According to MN12-SX, PbZn₃SSe₃ in No. 25 (+1.5% uniaxial strain along [010], other dimensions held) has a calculated band gap of 1.36 eV.
According to RPA@PBEsol, MgRh₂CoC (magnesium rhodium cobalt carbide) in No. 123 (remark: doubtful: it includes the strain energy of another functional's geometry) has a formation energy of -0.17 eV/atom.
According to N12, the Ti-Ta-Mo compound Ti₂TaMo₅ in No. 131 has a volume of 15.6 Å³/atom.
At the PBEsol level, Nb₃B₂ (niobium boride) in No. 127 (+3% uniaxial strain along [110], other dimensions held) shows a density of states within about 0.2 eV of the Fermi level of 0.271 states/eV per atom, an energy relative to the unstrained cell of 14.99 meV/atom and a uniaxial stress, positive in tension of 13.22 GPa.